Simulation summary

formula & space group & case & method & remark & result & expt. \\
\hline
Cs2BaSnI6 & P4/m & - & PET-OMat-S (machine-learned potential) & - & bulk modulus B 13 GPa & - \\
Mo2VSc & P2/m & - & PET-MAD-S 1.6 (machine-learned potential) & - & GH 61.61 GPa; Young's modulus (Voigt–Reuss–Hill average) 164.2 GPa; ν_VRH 0.333; polycrystalline longitudinal elastic wave velocity vl 5.766 km/s; transverse sound velocity vt of the polycrystalline aggregate 2.889 km/s; elastic-constant Debye temperature TD 381.4 K & - \\
NbZrF6 & Fm-3m & -1.5% biaxial strain in the (001) plane & PW91 & - & calculated band gap Eg 0.0 eV & - \\
ZnCdSe2 & P-4m2 & - & PBE & without LO-TO splitting & ω_max(Γ) 186 cm^-1 & - \\
Pb2SSe & P4/mmm & - & PBEsol & - & volume per atom 27 Å³/atom & - \\
AgAlAs2P2 & C2 & - & PBEsol & - & hole effective mass (harmonic mean over directions) 0.557 m₀; GH 27.86 GPa; Young's modulus (Voigt–Reuss–Hill average) 72.13 GPa; ν_VRH 0.294; polycrystalline longitudinal elastic wave velocity vl 4.505 km/s & - \\
Fe2SeTe & P4mm & -2.4% biaxial strain in the (001) plane & r2SCAN+rVV10 & - & DOS within ~0.2 eV of EF 0.569 states/eV per atom; average electron speed at the Fermi level 3.436 10⁵ m/s; spin polarization P close to the Fermi level 51.47 %; maximum spin magnetic moment on a single atom 2.461 μB & - \\
Ge3Si13 & Pm & +1.5% biaxial strain in the (001) plane & GFN1-xTB (tight binding) & - & calculated band gap Eg 0.3 eV & - \\
RuBiO3 & R3c & - & MS2 & - & DOS within ~0.2 eV of EF 0.566 states/eV per atom & - \\
SnMn3C & Pm-3m & +2.4% biaxial strain in the (111) plane, other dimensions held & PBEsol & - & magnetic moment 0.7 Bohr magnetons per atom & unstrained SnMn3C (perovskite, Pm-3m): saturation moment per atom = 0.42 μB (ferromagnetic, per Mn atom) \\
Mn3Cr3O8 & P-1 & - & PBE+U & - & volume per atom 11 Å³/atom & - \\
matlockite-type YOCl & - & +4.5% biaxial strain in the (110) plane, other dimensions held & PBE & - & average nearest-neighbor distance 2.556 Å; smallest first-neighbour distance of oxygen 2.275 Å; longest O–neighbour distance in the first coordination sphere 2.275 Å & - \\
PbSnSe2 & R-3m & on the lattice of PbSnS2 & PBEsol & - & average nearest-neighbor distance 2.893 Å; mean distance between the selenium site and the 6 closest atoms 2.912 Å & - \\
SnIn2Au3 & C2/m & - & PBE & doubtful: it relaxed to a cell whose proportions differ from the given one's by over 8% & formation enthalpy -0.1 eV atom⁻¹ & - \\
Pt3Ir3Zr2B2 & P4mm & - & PBE & - & volume per atom 15 Å³/atom & - \\
NaVGe2O6 & C2/c & - & r2SCAN & - & maximum spin magnetic moment on a single atom 1.850 μB & - \\
weberite-type AlNiNa2F7 & - & - & PBEsol & doubtful & hole effective mass (harmonic mean over directions) 8.166 m₀ & - \\
cubic perovskite HfSrO3 & - & - & PBEsol & - & cell parameter a 4.096 Å; crystal density 7.591 g/cm^3; average nearest-neighbor distance 2.218 Å & a = 4.08 Å (E2_1 (perovskite type), listed as cubic, diffraction); HfSrO3 (orthorhombic perovskite, Pnma): density = 7.6 g/cm³ \\
IrRu3O8 & Cmmm & +2% biaxial strain in the (010) plane, other dimensions held & r2SCAN & - & average nearest-neighbor distance 1.968 Å; smallest first-neighbour distance of oxygen 1.946 Å & - \\
ReMo3S8 & P-6m2 & -4.5% uniaxial strain along [1-100], other dimensions held & PBE+D3(BJ) & - & calculated band gap Eg 0.0 eV & - \\
TiCoSi & P-62m & -4.5% biaxial strain in the (0001) plane, other dimensions held & PBEsol & - & DOS within ~0.2 eV of EF 0.555 states/eV per atom; E(ε) − E(0) 86.36 meV/atom; mean in-plane stress σ∥ (positive = tensile) -26.18 GPa & - \\
HfTi6N7 & C2/m & -2.4% uniaxial strain along [001] & revPBE & - & DOS within ~0.4 eV of EF 0.399 states/eV per atom & - \\
4H-GeC & P6_3mc & started as P63mc (form 1) & SevenNet-0 (machine-learned potential) & - & formation enthalpy 0.4 eV atom⁻¹ & - \\
InSbSeTe2 & R3m & - & PBE+D3(BJ) & - & cell parameter a 4.185 Å; c-axis lattice parameter 28.60 Å; crystal density 6.553 g/cm^3; average nearest-neighbor distance 2.901 Å; smallest first-neighbour distance of indium 2.752 Å; longest In–neighbour distance in the first coordination sphere 3.069 Å & - \\